Computed values

[DFT-PBEsol] LuVO4 (space group P2/c, No. 13): minimum pair distance r_min around V sites = 1.711 angstrom
[DFT-r2SCAN] V2CGe (space group C2/m): minimum pair distance r_min around V sites = 2.012 angstrom